Simulation summary

Al3AuLa2CaGe2 (Amm2)
functional: AM05
density of states within about 0.2 eV of the Fermi level: 0.440 states/eV per atom